Computed values

## monoclinic ZrO2, Ru_{Zr} center, charge +1, spin 3/2, about C1 symmetry, nucleus: Zr with 7 O at 2.05 to 2.33 Å, 3.37 Å from the atom with the most spin
DFT-HSE06 results
remark: not checked against measurements
CQ(⁹¹Zr): -29.8 MHz
η_EFG: 0.33